Relaxed structures from a DFT study of these cases:
- tetrakis(dimethylamido)hafnium adsorbed on a full inhibitor layer of butanal (bound by butanal → C4H7O* + ½ H2; 5.4 per nm²) on bare Pt(111)
- the reaction Hf(NMe2)4 → C8H23HfN4* + H* (by C-H scission; Hf(NMe2)4 = tetrakis(dimethylamido)hafnium) at a full inhibitor layer of butanal (bound by butanal → C4H7O* + ½ H2; 5.4 per nm²) on bare Pt(111)
- the reaction [C4H7O]* + Hf(NMe2)4 → NMe2* + [C4H7O]Hf(NMe2)3* (Hf(NMe2)4 = tetrakis(dimethylamido)hafnium) at a full inhibitor layer of butanal (bound by butanal → C4H7O* + ½ H2; 5.4 per nm²) on bare Pt(111)
- the reaction Hf(NMe2)4 → Hf(NMe2)3* + NMe2* (Hf(NMe2)4 = tetrakis(dimethylamido)hafnium) at a full inhibitor layer of butanal (bound by butanal → C4H7O* + ½ H2; 5.4 per nm²) on bare Pt(111)
- tetrakis(dimethylamido)hafnium adsorbed on a full inhibitor layer of butanal (bound by butanal → C4H7O* + ½ H2; 5.4 per nm²), less one molecule per cell, on bare Pt(111)
- the reaction Hf(NMe2)4 → C8H23HfN4* + H* (by C-H scission; Hf(NMe2)4 = tetrakis(dimethylamido)hafnium) at a full inhibitor layer of butanal (bound by butanal → C4H7O* + ½ H2; 5.4 per nm²), less one molecule per cell, on bare Pt(111)
- the reaction [C4H7O]* + Hf(NMe2)4 → NMe2* + [C4H7O]Hf(NMe2)3* (Hf(NMe2)4 = tetrakis(dimethylamido)hafnium) at a full inhibitor layer of butanal (bound by butanal → C4H7O* + ½ H2; 5.4 per nm²), less one molecule per cell, on bare Pt(111)
- the reaction Hf(NMe2)4 → Hf(NMe2)3* + NMe2* (Hf(NMe2)4 = tetrakis(dimethylamido)hafnium) at a full inhibitor layer of butanal (bound by butanal → C4H7O* + ½ H2; 5.4 per nm²), less one molecule per cell, on bare Pt(111)

They can include metastable forms and reference structures, such as a clean host or a free molecule. Learned potentials proposed many of the starting structures, and made any amorphous part.

A slab (C44H87HfN4O9Pt100), relaxed in r2SCAN+rVV10 with the first 50 atoms held:
245
Lattice="13.878 0 0 -6.939 12.0187 0 0 0 32.5" pbc="T T F"
Pt 0 1.602 6
Pt 2.776 1.602 6
Pt 5.551 1.602 6
Pt 8.327 1.602 6
Pt 11.102 1.602 6
Pt -1.388 4.006 6
Pt 1.388 4.006 6
Pt 4.163 4.006 6
Pt 6.939 4.006 6
Pt 9.715 4.006 6
Pt -2.776 6.41 6
Pt 0 6.41 6
Pt 2.776 6.41 6
Pt 5.551 6.41 6
Pt 8.327 6.41 6
Pt -4.163 8.814 6
Pt -1.388 8.814 6
Pt 1.388 8.814 6
Pt 4.163 8.814 6
Pt 6.939 8.814 6
Pt -5.551 11.217 6
Pt -2.776 11.217 6
Pt 0 11.217 6
Pt 2.776 11.217 6
Pt 5.551 11.217 6
Pt 1.388 0.801 8.266
Pt 4.163 0.801 8.266
Pt 6.939 0.801 8.266
Pt 9.715 0.801 8.266
Pt 12.49 0.801 8.266
Pt 0 3.205 8.266
Pt 2.776 3.205 8.266
Pt 5.551 3.205 8.266
Pt 8.327 3.205 8.266
Pt 11.102 3.205 8.266
Pt -1.388 5.609 8.266
Pt 1.388 5.609 8.266
Pt 4.163 5.609 8.266
Pt 6.939 5.609 8.266
Pt 9.715 5.609 8.266
Pt -2.776 8.012 8.266
Pt 0 8.012 8.266
Pt 2.776 8.012 8.266
Pt 5.551 8.012 8.266
Pt 8.327 8.012 8.266
Pt -4.163 10.416 8.266
Pt -1.388 10.416 8.266
Pt 1.388 10.416 8.266
Pt 4.163 10.416 8.266
Pt 6.939 10.416 8.266
Pt 2.79 0.013 10.504
Pt 5.579 0.008 10.531
Pt 8.379 0.01 10.485
Pt 11.15 0.011 10.55
Pt -1.369 2.372 10.503
Pt 1.44 2.434 10.502
Pt 4.238 2.406 10.533
Pt 6.976 2.4 10.508
Pt -2.742 4.773 10.486
Pt 0.064 4.804 10.512
Pt 2.804 4.827 10.534
Pt 5.58 4.845 10.509
Pt 8.388 4.789 10.508
Pt -4.12 7.228 10.509
Pt -1.348 7.196 10.514
Pt 1.458 7.242 10.538
Pt 6.952 7.205 10.503
Pt -2.734 9.625 10.513
Pt 0.052 9.58 10.544
Pt 5.568 9.605 10.514
Pt 9.744 2.394 10.635
Pt 4.224 7.243 10.628
Pt -5.488 9.629 10.56
Pt 2.816 9.589 10.595
Pt -6.905 11.981 10.564
Pt 0.117 1.635 12.745
Pt -1.245 3.994 12.723
Pt 7.003 4.055 12.735
Pt 8.364 6.437 12.715
Pt 7.07 8.819 12.737
Pt 0.104 11.227 12.731
Pt 2.876 1.665 12.76
Pt 4.23 4.034 12.766
Pt -2.593 6.365 12.755
Pt 0.137 6.417 12.765
Pt 2.859 6.434 12.82
Pt -1.28 8.848 12.803
Pt 2.834 11.243 12.754
Pt 5.712 11.242 12.829
Pt -2.653 11.277 12.779
Pt 8.464 1.675 12.857
Pt -4.049 8.772 12.889
Pt 11.223 1.637 13.015
Pt 5.649 1.658 12.95
Pt 1.491 4.013 13.021
Pt 9.789 4.092 12.968
Pt 5.61 6.413 13.034
Pt -5.408 11.262 12.963
Pt 1.467 8.831 13.1
Pt 4.275 8.872 13.053
C -3.405 8.641 14.729
C 6.37 1.544 14.752
C 10.055 4.814 14.76
C 4.751 9.545 14.815
C -4.792 11.535 14.8
O 7.607 1.54 14.89
O -3.028 5.75 14.911
O -2.193 8.706 14.931
O 5.397 10.611 14.882
C 11.448 1.798 14.964
C 1.451 3.794 15.002
C 5.876 6.173 14.974
O -3.599 11.366 15.046
C 1.223 8.739 15.062
H -0.16 10.371 15.08
H 4.651 4.436 15.155
H -0.364 4.888 15.213
O 12.217 2.603 15.437
H 3.549 11.955 15.386
H 0.648 0.798 15.536
O 2.122 2.952 15.544
O 6.821 6.671 15.542
C 4.852 5.349 15.737
H 1.091 5.739 15.651
H 3.9 5.897 15.699
H 9.044 7.454 15.678
O 1.608 7.78 15.685
H -5.208 9.133 15.718
H 4.867 0.539 15.801
H 9.585 1.345 15.833
H 9.028 3.261 15.797
C 0.582 4.773 15.753
C 0.548 9.906 15.775
C 10.593 0.919 15.852
C 9.274 4.313 15.941
H 8.314 4.848 15.871
C -4.376 8.433 15.853
H 1.334 10.658 15.938
C -5.752 11.928 15.891
C 5.509 1.41 15.971
H 4.808 2.254 15.983
H 4.082 7.878 15.966
H 7.362 11.144 15.951
C 4.356 8.918 16.121
H 3.419 9.419 16.397
H -0.668 8.551 16.895
H 6.3 8.566 16.952
H 2.603 0.956 17.106
H 6.068 4.275 17.135
C -0.144 9.491 17.077
C 1.864 0.161 17.232
H 12.135 0.407 17.244
H 7.015 0.457 17.16
C 0.339 4.431 17.217
C 5.279 5.034 17.163
C -3.765 8.525 17.243
C 5.382 9.086 17.239
C 11.132 0.84 17.272
C 6.292 1.27 17.273
H -0.308 3.551 17.273
H 10.932 4.117 17.291
C 9.943 4.585 17.284
H -2.99 7.759 17.343
H 5.632 10.145 17.347
H -0.922 10.233 17.284
H 10.111 5.659 17.387
H -1.225 5.917 17.425
H -3.254 9.486 17.351
H 6.881 2.175 17.451
H -4.526 11.284 17.535
H 3.622 3.688 17.557
H 5.736 5.921 17.608
H 11.248 1.852 17.665
H 1.284 4.163 17.696
H 3.155 11.029 17.775
C -0.302 5.615 17.93
H 0.369 6.478 17.928
H 0.336 1.468 18.026
C 4.112 4.555 18.008
H 3.353 5.338 18.101
H 1.6 8.678 18.08
C 10.223 0.02 18.169
H 9.229 0.471 18.241
H 8.512 7.414 18.202
H 4.815 0.065 18.307
C 0.861 0.551 18.305
C 9.048 8.36 18.319
H 8.307 9.163 18.259
C 0.77 9.357 18.286
H 8.968 2.989 18.387
C 9.101 4.073 18.444
H 8.109 4.532 18.443
C 5.379 0.989 18.458
H 4.509 7.508 18.453
H 7.051 11.786 18.457
H 4.655 1.794 18.603
C 4.853 8.54 18.559
H 1.182 10.323 18.582
H 4.008 9.13 18.921
H 4.435 4.281 19.014
H -0.548 5.377 18.968
H 0.22 8.956 19.141
H 3.687 11.949 19.18
H 1.348 0.724 19.268
H -4.395 8.383 19.32
H 5.627 8.555 19.33
H 5.954 0.886 19.381
H 9.574 4.298 19.402
H 2.479 2.784 19.554
H -1.761 3.325 19.559
H 12.54 1.623 19.791
H 1.059 3.658 20.146
H 10.909 2.185 20.18
C 11.975 2.457 20.224
H 7.278 10.216 20.327
C 2 3.198 20.454
H 2.66 3.993 20.834
H 4.913 10.728 20.816
H 3.493 1.014 21.048
C 7.525 10.589 21.333
H -5.336 10.988 21.29
N 1.764 2.178 21.448
N -1.469 2.728 21.578
H -2.112 4.739 21.616
C 5.234 11.094 21.804
N 6.591 11.598 21.773
C 2.989 1.537 21.877
H 7.534 9.718 22.006
H 4.532 11.88 22.107
H 10.585 3.574 22.231
C 11.661 3.802 22.185
Hf 0.02 1.529 22.261
H 3.707 2.26 22.292
H 5.121 10.257 22.51
H 2.788 0.796 22.66
H -1.868 3.984 23.203
H 1.295 3.471 24.163
N 0.136 1.722 24.284
H 5.978 12.017 24.765
C 0.855 2.809 24.916
C -0.437 0.82 25.26
H 1.674 2.44 25.553
H 0.197 3.418 25.554
H 0.336 0.379 25.908
H 12.722 1.332 25.916

A slab (C44H87HfN4O9Pt100), relaxed in r2SCAN+rVV10 with the first 50 atoms held:
245
Lattice="13.878 0 0 -6.939 12.0187 0 0 0 32.5" pbc="T T F"
Pt 0 1.602 6
Pt 2.776 1.602 6
Pt 5.551 1.602 6
Pt 8.327 1.602 6
Pt 11.102 1.602 6
Pt -1.388 4.006 6
Pt 1.388 4.006 6
Pt 4.163 4.006 6
Pt 6.939 4.006 6
Pt 9.715 4.006 6
Pt -2.776 6.41 6
Pt 0 6.41 6
Pt 2.776 6.41 6
Pt 5.551 6.41 6
Pt 8.327 6.41 6
Pt -4.163 8.814 6
Pt -1.388 8.814 6
Pt 1.388 8.814 6
Pt 4.163 8.814 6
Pt 6.939 8.814 6
Pt -5.551 11.217 6
Pt -2.776 11.217 6
Pt 0 11.217 6
Pt 2.776 11.217 6
Pt 5.551 11.217 6
Pt 1.388 0.801 8.266
Pt 4.163 0.801 8.266
Pt 6.939 0.801 8.266
Pt 9.715 0.801 8.266
Pt 12.49 0.801 8.266
Pt 0 3.205 8.266
Pt 2.776 3.205 8.266
Pt 5.551 3.205 8.266
Pt 8.327 3.205 8.266
Pt 11.102 3.205 8.266
Pt -1.388 5.609 8.266
Pt 1.388 5.609 8.266
Pt 4.163 5.609 8.266
Pt 6.939 5.609 8.266
Pt 9.715 5.609 8.266
Pt -2.776 8.012 8.266
Pt 0 8.012 8.266
Pt 2.776 8.012 8.266
Pt 5.551 8.012 8.266
Pt 8.327 8.012 8.266
Pt -4.163 10.416 8.266
Pt -1.388 10.416 8.266
Pt 1.388 10.416 8.266
Pt 4.163 10.416 8.266
Pt 6.939 10.416 8.266
Pt 2.791 0.01 10.503
Pt 5.58 0.005 10.532
Pt 8.382 0.008 10.484
Pt -1.368 2.369 10.503
Pt 1.442 2.432 10.501
Pt 4.241 2.404 10.532
Pt 6.979 2.396 10.507
Pt -2.741 4.77 10.486
Pt 0.066 4.802 10.51
Pt 2.807 4.825 10.533
Pt 5.584 4.842 10.509
Pt 8.39 4.785 10.508
Pt -4.118 7.225 10.508
Pt -1.346 7.192 10.513
Pt 1.462 7.239 10.537
Pt 6.954 7.202 10.504
Pt -2.732 9.623 10.512
Pt 0.055 9.578 10.542
Pt 5.571 9.602 10.513
Pt 11.153 0.008 10.55
Pt 9.746 2.39 10.637
Pt 4.228 7.24 10.628
Pt -5.486 9.626 10.559
Pt 2.82 9.586 10.593
Pt -6.903 11.978 10.564
Pt 0.122 1.63 12.744
Pt -1.24 3.99 12.723
Pt 7.009 4.049 12.736
Pt 8.368 6.429 12.714
Pt 7.075 8.812 12.737
Pt 0.11 11.221 12.728
Pt 2.881 1.66 12.758
Pt 4.235 4.028 12.765
Pt -2.588 6.359 12.753
Pt 0.143 6.412 12.763
Pt 2.864 6.429 12.819
Pt -1.274 8.841 12.8
Pt 2.84 11.236 12.754
Pt 5.716 11.239 12.831
Pt -2.648 11.273 12.78
Pt 8.472 1.67 12.858
Pt -4.043 8.764 12.886
Pt 11.229 1.633 13.019
Pt 5.655 1.653 12.951
Pt 1.497 4.008 13.017
Pt 9.794 4.088 12.97
Pt 5.614 6.406 13.037
Pt -5.405 11.254 12.957
Pt 1.475 8.826 13.097
Pt 4.283 8.867 13.052
C -3.398 8.631 14.725
C 6.382 1.528 14.75
C 10.061 4.805 14.765
C 4.761 9.54 14.814
C -4.776 11.523 14.789
O 7.62 1.527 14.885
O -3.023 5.742 14.92
O -2.186 8.698 14.928
O 5.407 10.606 14.884
C 11.462 1.796 14.967
C 1.448 3.795 14.998
C 5.883 6.153 14.976
O -3.578 11.356 15.023
H 4.642 4.423 15.143
C 1.232 8.736 15.06
H -0.149 10.372 15.073
H -0.375 4.874 15.203
O 12.229 2.606 15.437
H 3.562 11.953 15.388
H 0.674 0.784 15.545
O 2.114 2.953 15.547
O 6.83 6.65 15.542
H 1.074 5.749 15.613
C 0.576 4.78 15.737
C 4.865 5.321 15.739
H 3.919 5.881 15.734
H 9.029 7.453 15.653
O 1.617 7.779 15.685
H -5.187 9.139 15.729
H 4.887 0.512 15.798
H 9.012 3.253 15.783
C -4.37 8.419 15.847
C 0.558 9.906 15.769
C 10.616 0.913 15.86
H 9.609 1.344 15.858
C 9.278 4.298 15.942
H 8.328 4.851 15.886
H 1.346 10.657 15.932
C -5.724 11.912 15.891
C 5.526 1.385 15.971
H 4.821 2.226 15.989
H 4.091 7.866 15.95
H 7.39 11.129 15.958
C 4.369 8.904 16.115
H 3.435 9.405 16.401
H -0.666 8.559 16.89
H 6.322 8.553 16.923
H 7.04 0.432 17.15
H 2.649 0.934 17.087
H 6.096 4.202 17.087
C 5.317 4.969 17.15
C -0.137 9.495 17.071
C 1.909 0.143 17.224
H 12.165 0.372 17.236
C 0.349 4.467 17.21
C -3.755 8.469 17.238
C 5.401 9.054 17.23
C 11.168 0.817 17.275
C 6.313 1.241 17.269
H -0.274 3.571 17.291
H 10.946 4.066 17.275
C 9.958 4.536 17.287
H -2.989 7.692 17.315
H -0.911 10.241 17.277
H 10.128 5.608 17.414
H -1.247 5.921 17.382
H -3.234 9.421 17.372
H 5.639 10.113 17.368
H 6.899 2.147 17.451
H 3.648 3.637 17.545
H -4.479 11.264 17.521
H 5.793 5.841 17.606
H 11.298 1.824 17.678
H 1.303 4.237 17.688
H 3.19 11.006 17.778
C -0.319 5.653 17.894
H 0.334 6.528 17.869
H 0.393 1.453 18.031
C 4.161 4.484 18.007
H 3.416 5.276 18.135
H 1.598 8.67 18.079
C 10.253 -0.001 18.168
H 9.258 0.449 18.23
H 8.503 7.354 18.159
H 4.85 0.021 18.307
C 0.923 0.538 18.31
C 9.056 8.287 18.309
H 8.328 9.103 18.277
C 0.775 9.358 18.281
H 8.99 2.915 18.358
C 9.123 3.998 18.439
H 4.533 7.435 18.388
C 5.405 0.95 18.456
H 8.129 4.455 18.453
C 4.885 8.459 18.534
H -6.761 11.773 18.479
H 4.673 1.747 18.603
H 1.198 10.322 18.572
H -0.558 5.436 18.939
H 4.048 9.039 18.931
H 4.499 4.182 19.001
H 0.221 8.969 19.138
H 3.708 11.931 19.182
H 1.426 0.719 19.263
H -4.386 8.267 19.31
H 5.667 8.439 19.296
H 5.982 0.853 19.378
H 9.598 4.202 19.4
H 2.306 2.931 19.472
H 12.737 1.794 19.839
H -1.759 3.452 19.801
H 0.802 3.624 20.092
H 11.03 2.101 20.176
H 5.571 10.767 20.182
C 12.046 2.491 20.336
C 1.814 3.322 20.375
H -5.861 10.412 20.429
H 2.362 4.23 20.674
H 3.64 1.419 20.997
C 5.553 11.014 21.256
N 1.78 2.342 21.436
H 4.718 11.699 21.429
C -5.967 10.702 21.486
N 12.36 2.617 21.745
N 6.798 11.604 21.69
C 3.111 1.924 21.821
H 5.333 10.079 21.794
H -5.024 11.167 21.792
H -2.416 4.509 22.024
H 3.732 2.781 22.128
H 7.794 9.776 22.068
Hf 0.106 1.524 22.272
H 10.408 3.129 22.365
C 11.445 3.49 22.439
H 3.073 1.232 22.668
H 11.706 3.55 23.496
H 1.12 3.497 24.173
N 0.38 1.53 24.285
H 6.7 11.6 24.741
C 0.935 2.713 24.914
C 0.165 0.464 25.24
H 1.892 2.497 25.413
H 1.1 0.174 25.742
H 0.257 3.126 25.676
H 13.335 0.764 26.027

A slab (C36H63O9Pt100), relaxed in r2SCAN+rVV10 with the first 50 atoms held:
208
Lattice="13.878 0 0 -6.939 12.0187 0 0 0 27.5" pbc="T T F"
Pt 0 1.602 6
Pt 2.776 1.602 6
Pt 5.551 1.602 6
Pt 8.327 1.602 6
Pt 11.102 1.602 6
Pt -1.388 4.006 6
Pt 1.388 4.006 6
Pt 4.163 4.006 6
Pt 6.939 4.006 6
Pt 9.715 4.006 6
Pt -2.776 6.41 6
Pt 0 6.41 6
Pt 2.776 6.41 6
Pt 5.551 6.41 6
Pt 8.327 6.41 6
Pt -4.163 8.814 6
Pt -1.388 8.814 6
Pt 1.388 8.814 6
Pt 4.163 8.814 6
Pt 6.939 8.814 6
Pt -5.551 11.217 6
Pt -2.776 11.217 6
Pt 0 11.217 6
Pt 2.776 11.217 6
Pt 5.551 11.217 6
Pt 1.388 0.801 8.266
Pt 4.163 0.801 8.266
Pt 6.939 0.801 8.266
Pt 9.715 0.801 8.266
Pt 12.49 0.801 8.266
Pt 0 3.205 8.266
Pt 2.776 3.205 8.266
Pt 5.551 3.205 8.266
Pt 8.327 3.205 8.266
Pt 11.102 3.205 8.266
Pt -1.388 5.609 8.266
Pt 1.388 5.609 8.266
Pt 4.163 5.609 8.266
Pt 6.939 5.609 8.266
Pt 9.715 5.609 8.266
Pt -2.776 8.012 8.266
Pt 0 8.012 8.266
Pt 2.776 8.012 8.266
Pt 5.551 8.012 8.266
Pt 8.327 8.012 8.266
Pt -4.163 10.416 8.266
Pt -1.388 10.416 8.266
Pt 1.388 10.416 8.266
Pt 4.163 10.416 8.266
Pt 6.939 10.416 8.266
Pt 2.787 0.016 10.527
Pt 5.585 0.014 10.528
Pt 8.381 0.019 10.487
Pt 11.162 0.029 10.549
Pt -1.372 2.394 10.511
Pt 1.43 2.435 10.485
Pt 4.228 2.392 10.532
Pt 6.986 2.403 10.501
Pt -2.731 4.785 10.498
Pt 5.595 4.836 10.499
Pt 8.4 4.795 10.506
Pt -4.093 7.225 10.512
Pt 1.438 7.219 10.519
Pt 6.95 7.202 10.503
Pt -2.74 9.62 10.504
Pt 0.026 9.603 10.5
Pt 2.853 9.612 10.522
Pt 5.59 9.599 10.506
Pt 9.755 2.403 10.646
Pt 0.075 4.825 10.577
Pt 2.808 4.823 10.562
Pt -1.322 7.18 10.574
Pt 4.202 7.206 10.639
Pt -5.483 9.622 10.557
Pt -6.901 11.982 10.566
Pt 0.084 1.606 12.73
Pt -1.234 3.999 12.748
Pt 4.276 4.044 12.741
Pt 7.034 4.054 12.735
Pt 8.392 6.448 12.708
Pt 7.077 8.821 12.743
Pt 2.905 1.636 12.788
Pt -2.554 6.391 12.801
Pt -1.274 8.898 12.81
Pt 1.496 8.914 12.766
Pt 0.117 11.238 12.758
Pt 5.684 11.247 12.838
Pt -2.653 11.28 12.767
Pt 2.835 11.282 12.76
Pt 5.681 1.649 12.926
Pt 8.472 1.696 12.871
Pt 2.934 6.513 12.874
Pt -4.042 8.785 12.891
Pt 1.517 3.954 12.974
Pt 9.813 4.098 12.97
Pt 0.177 6.456 12.969
Pt 4.288 8.894 12.977
Pt -5.43 11.247 12.986
Pt 11.212 1.631 13.065
Pt 5.672 6.405 13.057
C 6.361 1.534 14.743
C -3.42 8.699 14.738
C 1.721 3.264 14.8
C 10.083 4.819 14.758
C 0.876 6.75 14.755
C 4.708 9.474 14.774
O 7.59 1.583 14.916
O -3.022 5.782 14.895
O 2.109 6.643 14.915
O 5.271 10.576 14.913
C -4.912 11.42 14.866
C 11.402 1.81 15.021
O 2.429 2.271 14.995
C 5.99 6.074 14.977
O -2.223 8.88 14.956
H 4.848 4.303 15.185
O -3.729 11.346 15.157
O 12.158 2.638 15.479
O 6.963 6.521 15.544
H 0.09 4.329 15.607
H 4 5.744 15.641
H 9.087 7.404 15.637
H -0.579 7.961 15.64
H 3.647 11.942 15.575
H 0.386 0.461 15.668
H 4.792 0.513 15.671
H 9.502 1.256 15.738
C 4.969 5.247 15.738
H 3.76 7.857 15.793
H -5.226 9.058 15.776
C 10.535 0.955 15.924
C 5.458 1.343 15.919
H 9.189 3.234 15.874
H 8.346 4.756 15.87
C 0.024 7.101 15.935
C -4.366 8.387 15.858
H 7.23 10.766 15.878
C -5.95 11.607 15.945
H 4.788 2.209 15.967
C 1.04 3.93 15.965
C 9.346 4.309 15.962
C 4.463 8.659 16.011
H -0.711 6.297 16.075
H 1.676 4.785 16.217
H 5.436 8.201 16.23
H 0.203 2.206 16.902
H 1.487 8.238 16.994
H 2.997 9.86 17.004
H 6.917 0.291 17.076
C 6.184 1.086 17.234
C 0.828 3.051 17.187
C 5.334 5.014 17.198
C 0.803 7.412 17.205
C -3.73 8.42 17.239
C 4.006 9.487 17.205
H 10.986 4.257 17.337
H 6.204 4.353 17.251
C 9.991 4.707 17.284
H 10.145 5.786 17.288
H -2.932 7.674 17.275
H 4.648 10.365 17.303
C -5.332 11.717 17.333
H 2.251 0.579 17.366
C 10.895 1.089 17.402
H -3.239 9.385 17.395
H 6.753 1.975 17.526
H 1.784 2.649 17.529
H 3.807 3.503 17.503
H 1.431 6.56 17.483
H -4.671 10.863 17.485
H 11.836 0.565 17.588
H 11.091 2.14 17.627
H 5.644 5.961 17.65
H -0.785 4.268 17.963
C 4.168 4.421 17.974
H 3.328 5.121 18.005
H -0.726 8.655 18.103
H -2.268 11.796 18.055
H 8.871 1.111 18.171
H 8.597 7.209 18.152
H 2.651 11.531 18.157
C 9.804 0.567 18.327
C 5.215 0.683 18.336
C 0.154 3.828 18.308
C 9.114 8.156 18.325
H 8.352 8.94 18.34
H -0.038 0.647 18.395
C -0.123 7.779 18.354
H 3.416 7.778 18.411
H 6.834 10.905 18.394
C -6.367 11.763 18.447
H 4.476 1.464 18.526
H 8.985 3.22 18.508
C 9.149 4.299 18.482
H 8.17 4.783 18.452
C 4.03 8.678 18.494
H -0.809 6.96 18.584
H 0.79 4.64 18.671
H 5.05 8.362 18.731
H 4.446 4.185 19.003
H -0.072 3.18 19.158
H 5.741 0.485 19.272
H 0.442 8.007 19.261
H -4.306 8.118 19.316
H 3.656 9.263 19.336
H 10.09 0.684 19.376
H 9.633 4.584 19.419
H -5.886 11.744 19.427
